First-principles data

| Formula | Symmetry | Case | Functional | Remark | Isotropic hyperfine parameter a(⁶⁹Ga) [MHz] | Axial hyperfine coupling constant b of ⁶⁹Ga (with A∥ = a + 2b) [MHz] |
|---|---|---|---|---|---|---|
| wurtzite GaN | P63mc | B on Ga's site next to interstitial Be, charge +1, spin 1/2, about Cs symmetry, nucleus: Ga with 4 N at 1.94 to 2.04 Å, 3.29 Å from the atom with the most spin | PBEsol on HSE06 geometries | this charge is never the stable one; the isotropic part lacks core polarization | 376 | 9.99 |